DFT results

Formula & Space group & Case & Method & Remark & Result \\
\hline
rhombohedral LuOF & R-3m, rhombohedral & - & HISS & - & calculated bandgap energy 7.81 eV \\
orthorhombic Na$_2$MgIBr$_3$ & Immm, orthorhombic & under 1.5 GPa pressure & r2SCAN & - & threshold energy for strong absorption (10 per micrometer) 5.336 eV; 589 nm reflectivity 8.519 %; refractive index at 589 nm 1.824; optical constant k at λ = 589 nm 0.000; refractive index at 193 nm 2.464; optical constant k at λ = 193 nm 0.505 \\
tetragonal Co$_3$NiCu$_2$ & P4mm, tetragonal & - & r2SCAN & - & magnetization M 1.03 μB per atom \\
monoclinic VMo$_3$S$_7$Se & Cm, monoclinic & uniaxial strain ∥ [001]: -2% & r²SCAN+D3(BJ) & - & calculated bandgap energy 0.00 eV \\
hexagonal Bi$_3$Se$_3$O & P6$_3$/m, hexagonal & - & r2SCAN & doubtful & electronic density of states near the Fermi level (within about 0.4 eV) 0.290 states/eV per atom \\
monoclinic Ca$_3$TaO$_6$ & C2/m, monoclinic & - & MACE-MPA-0 (machine-learned potential) & - & atomic volume 14.1 Å³ per atom \\
rhombohedral IrCo$_4$Ni$_2$ & R3m, rhombohedral & - & BEEF-vdW & doubtful: it includes the strain energy of another functional's geometry & formation energy from the elements 0.08 eV per atom \\
vacancy-ordered double perovskite PtCs2Cl6 & Fm-3m & +0.8% strain applied along the [110] axis & PBEsol & doubtful & hole effective mass (harmonic mean over directions) 3.260 mₑ \\
RuScRb2O6 & Fm-3m & - & PBEsol & - & atomic volume 12.9 Å³ per atom \\
tetragonal Pb$_2$CdSnS$_4$ & I4/mmm, tetragonal & - & PBEsol & - & atomic volume 23.8 Å³ per atom \\
orthorhombic YSc$_3$InN$_5$ & Imm2, orthorhombic & - & HSE06 & - & threshold energy for strong absorption (10 per micrometer) 2.785 eV; 589 nm reflectivity 25.96 %; refractive index at 589 nm 3.078; optical constant k at λ = 589 nm 0.015; refractive index at 193 nm 2.600; optical constant k at λ = 193 nm 1.520 \\
triclinic C$_{16}$H$_4$Br$_4$N$_4$ & P-1, triclinic & - & HSE06+D3 & - & longest Br bond length in the first coordination shell 1.872 Å \\
trigonal VMo$_2$TaSe$_8$ & P3m1, trigonal & uniaxial strain ∥ [11-20]: -0.75% & r²SCAN+rVV10 & - & atomic volume 21.1 Å³ per atom \\
monoclinic Cd$_3$SnPb$_2$As$_3$Sb$_3$ & Cm, monoclinic & - & r²SCAN+SOC & doubtful: it includes the strain energy of another functional's geometry & formation energy from the elements -0.06 eV per atom \\
monoclinic BaCdGeS$_4$ & P2$_1$/m, monoclinic & - & TASK & - & threshold energy for strong absorption (10 per micrometer) 4.295 eV; 589 nm reflectivity 14.50 %; refractive index at 589 nm 2.230; optical constant k at λ = 589 nm 0.000; refractive index at 193 nm 2.612; optical constant k at λ = 193 nm 1.502 \\
trigonal Hg$_5$ZnSe$_5$Te & P3, trigonal & (0001) plane strained biaxially by +3% & r2SCAN & - & a 7.765 Å; c 6.982 Å; ρ$_{calc}$ 7.245 g/cm3; mean distance to the closest neighbouring atom 2.637 Å; minimum first-shell coordination distance d$_{min}$ of Zn 2.493 Å; longest Zn bond length in the first coordination shell 2.524 Å \\
Mg2C3 & Pnnm & +1% biaxial strain in the (001) plane & r2SCAN & - & calculated smallest valence-to-conduction band gap at the same k-point 2.845 eV \\
monoclinic C$_6$H$_2$F$_4$O$_2$ & P2$_1$/c, monoclinic & under 1.5 GPa pressure & r²SCAN+D3(BJ) & doubtful & hole effective mass (harmonic mean over directions) 6.666 mₑ \\
tetragonal Zr$_5$Te$_4$ & I4/m, tetragonal & uniaxial strain ∥ [100]: +1% & r2SCAN & - & electronic density of states near the Fermi level (within about 0.2 eV) 0.593 states/eV per atom; strain energy per atom 0.537 meV per atom; axial stress under uniaxial loading (tensile positive) 0.666 GPa \\
trigonal TiMo$_3$S$_2$Se$_4$Te$_2$ & P3m1, trigonal & - & rev-vdW-DF2 & - & formation energy from the elements -0.69 eV per atom \\
hexagonal NaCaLuH$_6$ & P-6, hexagonal & - & HSE06 & - & a 5.772 Å; c 3.406 Å; ρ$_{calc}$ 4.125 g/cm3; mean distance to the closest neighbouring atom 2.195 Å; minimum first-shell coordination distance d$_{min}$ of H 2.175 Å; longest H bond length in the first coordination shell 2.604 Å \\
cubic PdFe$_{15}$ & Pm-3m, cubic & - & r2SCAN & - & formation energy from the elements -0.02 eV per atom \\
monoclinic ZnSb$_2$SeSCl$_2$ & Cm, monoclinic & using the HgSb$_2$SeSCl$_2$ cell parameters & r2SCAN & - & median optical transition energy 4.293 eV \\
Ca3Mg6BiSb2As3 & P31m & - & HSE06 & - & atomic volume 26.1 Å³ per atom \\